Simulation summary

Formula  Symmetry  Case  Theory  Remark  Energy of substitution [eV]
ordered Ge0.75Si0.25  R3m, rhombohedral  Ga substituting for Ge (Ga_Ge) (next to 1 Ge and 3 Si), 1 in 21  PET-OMAD-S (machine-learned potential)  -  0.07
CuAu-ordered Ga2SbAs  P-4m2  S substituting for Sb, 1 in 8  PBE+D3(BJ)  doubtful: it includes the strain energy of another functional's geometry  -0.49
CdHgZn2Se2S2  Pm, monoclinic  In substituting for Hg (In_Hg), 1 in 4  r2SCAN meta-GGA  -  -0.15
rutile zinc fluoride  P42/mnm, tetragonal  Au substituting for Zn (Au_Zn), 1 in 8  DFT (PBEsol)  doubtful: it includes the strain energy of another functional's geometry  5.47
In2CS  P3m1, trigonal  Ti substituting for In (Ti_In) (4-fold site), under +1% of biaxial strain in the (0001) plane (on the ordered crystal's own axes), 1 in 18  DFT (PBEsol)  -  -0.96
ordered Si0.5Ge0.5  P1, triclinic  As substituting for Ge (As_Ge) (site 6 of 6), 1 in 24  r2SCAN meta-GGA  -  0.54
TiS3 (titanium trisulfide)  P21/m, monoclinic  P substituting for S (P_S) (site 2 of 3), 1 in 24  PET-MAD-S 1.6+D3(BJ) (machine-learned potential)  -  2.07
ScRh3B  R-3m, rhombohedral  Al substituting for B (Al_B), 1 in 7  DFT (PBEsol)  -  3.23